First-principles data

We ran DFT (LDA) on the (100) surface of GeSi5 [I-4m2] (3.9 Å film, hydrogen-capped) and found that its electron affinity is 3.08 eV.
We ran PBE+rVV10L on the (110) surface of tetragonal NaLaO2 (sodium lanthanum oxide) [I41/amd] (10.2 Å thick film) and found that its electron affinity is 1.79 eV.
We ran r2SCAN+D3(BJ)-ATM on monoclinic ordered Ge0.5Si0.5O2 (010) [P21/c] (6.6 Å thick film) and found that its electron affinity is 5.06 eV.
When orthorhombic Ga2AlAs3 (010) [Imm2] (18.3 Å thick film) is calculated with r2SCAN+D3(BJ), the electron affinity is 4.12 eV.
We ran WC on a (110) slab of GaN (gallium mononitride) (roughly 8 Å in thickness, outermost Ga sites occupied by Al) and found that its electron affinity is 3.93 eV.
When the (001) surface of monoclinic ZrO2 [P21/c] (5.3 Å film) is calculated with DFT (PBE), the electron affinity is 3.10 eV. As measured, ZrO2 (phase not stated) has an electron affinity of 2.4 eV.
We ran PBE+D3(BJ) on a 2D form of monoclinic BiSb5Te9 [Cm] (1 monolayer) and found that its electron affinity is 4.20 eV.
We ran DFT (PBEsol) on the (100) surface of TlGaSe2 [I4/mcm] (7.8 Å film) and found that its electron affinity is 4.79 eV.
We ran DFT (LDA) on cubic boron nitride (110) (7.6 Å thick film) and found that its electron affinity is 4.48 eV. In experiments on BN (cubic, F-43m), the electron affinity is -0.3 eV.
We ran rSCAN on a 2D form of 2H-tungsten(IV) telluride (number of layers: 3) and found that its electron affinity is 3.79 eV.
When zinc blende indium monoantimonide (110) [F-43m] (11.5 Å thick film) is calculated with revPBE, the electron affinity is 3.57 eV. Experimentally, the (110) surface of InSb (F-43m) has an electron affinity of 4.59 eV (single crystal, (110) face, photoelectric threshold minus gap).
We ran DFT (LDA) on orthorhombic ordered Ga0.6Al0.4As (100) [Imm2] (6.1 Å thick film) and found that its electron affinity is 4.90 eV.
We ran HSEsol on rock salt tin monotelluride (001) [Fm-3m] (19.2 Å thick film) (remark: doubtful: the step to a band edge, which was taken from another method's bands, may not hold here) and found that its electron affinity is 3.76 eV. As measured, SnTe (cubic, Fm-3m) has an electron affinity of 4.5 eV (298 K).
We ran DFT (PBE) on monoclinic ordered Mg0.6Zn0.4O (100) [C2/m] (12.8 Å thick film) and found that its electron affinity is 3.67 eV.
We ran HSEsol on trigonal GeSi2 (11-20) [P3m1] (H-passivated thin film, t = 5.8 Å) and found that its electron affinity is 3.08 eV.
When trigonal GaAlNAs (11-20) [P3m1] (3.5 Å thick film) is calculated with DFT (PBEsol), the electron affinity is 3.21 eV.
We ran DFT (LDA) on a 2D form of monoclinic ZrSnS4 [P2/m] (1 monolayer) and found that its electron affinity is 6.61 eV.
When a 2D form of rhombohedral CdP2SnS6 [R-3] (number of layers: 2) is calculated with rev-vdW-DF2, the electron affinity is 4.24 eV.
We ran TPSS on monoclinic TiSiN2O (010) [Cc] (11.6 Å thick film) and found that its electron affinity is 3.22 eV.
When tetragonal ordered Sr0.5Ca0.5TiO3 (100) [I-42m] (5.4 Å thick film) is calculated with DFT (PBE), the electron affinity is 2.41 eV.
When sphalerite zinc telluride (110) (6.6 Å thick film) is calculated with DFT (PBE), the electron affinity is 3.55 eV. In experiments on ZnTe (F-43m), the electron affinity is 3.5 eV (approximate value).
When trigonal SnSi2Ge3 (11-20) [P3m1] (H-passivated thin film, t = 6.2 Å) is calculated with DFT (PBE), the electron affinity is 3.42 eV.
We ran hybrid DFT (HSE06) on a 2D form of orthorhombic SnO (tin(II) oxide) [Pmn21] (number of layers: 4) and found that its electron affinity is 3.09 eV. Experiment gives SnO (P4/nmm) an electron affinity of 3.8 eV (printed film about 4 nm thick, UPS).
When B3 zinc monoxide (110) (9.7 Å thick film) is calculated with DFT (r2SCAN), the electron affinity is 4.56 eV. Experiment gives ZnO (phase not stated) an electron affinity of 4.1 eV (from conduction band level relative to vacuum).
When rhombohedral ordered Mg0.5Hg0.5Se (11-20) [R3m] (10.7 Å thick film) is calculated with r2SCAN+D3(BJ), the electron affinity is 4.44 eV.
We ran PBE0@PBE on the (110) surface of zinc-blende GaP [F-43m] (5.8 Å film) and found that its electron affinity is 4.40 eV. Measurements on the (110) surface of GaP (F-43m) find an electron affinity of 3.45 eV (single crystal, (110) face, cleaved surface, approximate preliminary value, photoemission).
We ran DFT (PBEsol) on the (100) surface of monoclinic ZnSnO3 (zinc tin trioxide) [C2/m] (12.6 Å thick film) and found that its electron affinity is 5.72 eV.
When the (110) surface of chalcopyrite CuInSe2 [I-42d] (6.2 Å film) is calculated with DFT (r2SCAN), the electron affinity is 4.33 eV. In experiments on CuInSe2 (I-42d), the electron affinity is 4.58 eV.
We ran HSE06@PBE on the (11-20) surface of Ca3S2Se [P-6m2] (10.0 Å film) and found that its electron affinity is 2.06 eV.
We ran revPBE on α-elemental bismuth (0001) (3.9 Å thick film) and found that its electron affinity is 3.99 eV.
We ran DFT (PBE) on aragonite-type lead(II) carbonate (001) (8.6 Å thick film) and found that its electron affinity is 2.67 eV.
We ran DFT (LDA) on rhombohedral ordered Sn0.5Ge0.5 (0001) [R-3m] (H-passivated thin film, t = 7.1 Å) and found that its electron affinity is 4.62 eV.